r2SCAN+rVV10 run on Si(100)-(2×1) with coadsorbed OH and H (one pair per dimer, all OH along one edge of the dimer row), band of the scissor of CH2 bonded to C and N (mixed with the antisymmetric deformation of CH3 bonded to C; antisymmetric deformation of CH3 bonded to N; 2 modes per cell) at the reacting site after the step O-H* + Hf(NEtMe)4 → O-Hf(NEtMe)3* + HNEtMe, slab model with a cell area of 1.2 nm² (remark: the product may have lower forms) finished: fraction of the band's vibrational character from the assigned motion = 46 %
r2SCAN+rVV10 run on hydroxylated α-cristobalite SiO2(101) (single silanols, 4.9 OH/nm²), band of the Si-O stretch of OH bonded to Hf and Si (mixed with the motion of the slab's own bonds; one mode per cell) at the reacting site after the step Hf-O-H* + ZrCl4 → Hf-O-ZrCl3* + HCl (earlier: HfCl4 binds at O-H and loses Cl as HCl, then H2O replaces the grafted group's Cl with OH, releasing HCl (three times)), slab model with a cell area of 1.6 nm² (remark: the product may have lower forms; less sure, as it couples to atoms that were held) finished: fraction of the band's vibrational character from the assigned motion = 58 %
r2SCAN+rVV10 run on m-HfO2(-111) surface without adsorbates, band of the rock of CH3 bonded to Si (mixed with the antisymmetric Si-C stretch of CH3 bonded to Si; the 3rd highest in wavenumber of 3 such; 3 modes per cell) at the reacting site after the step SiMe3(NMe2) → SiMe3* + NMe2*, slab model with a cell area of 1.3 nm² (remark: the product may have lower forms) finished: fraction of the band's vibrational character from the assigned motion = 67 %
r2SCAN+rVV10 run on hydroxylated α-Al2O3(0001) with a bridging OH density of 15.3 nm⁻², band of the bend of CH bonded to two C (mixed with the bend of OH bonded to two Al and Hf; the 5th highest in wavenumber of 7 such; one mode per cell) at the reacting site after the step O-H* + Hf(MeCp)2Me(OMe) → O-Hf(MeCp)2(OMe)* + CH4, slab model with a cell area of 1.4 nm² (remark: the product may have lower forms) finished: fraction of the band's vibrational character from the assigned motion = 59 %